When Hf on Al's site next to a vacancy of N in wurtzite AlN (P63mc) (charge +1, spin 1/2, about Cs symmetry, nucleus: N with 4 Al at 1.88 to 1.91 Å, 3.57 Å from the atom with the most spin, mean of 2 alike) is calculated with r²SCAN on HSE06 geometries (remark: in a test radical the isotropic part was over 25% off the all-electron value), the a_iso(¹⁴N) is 6.05 MHz and the ¹⁴N anisotropic hyperfine constant b (A∥ = a + 2b) is 0.78 MHz.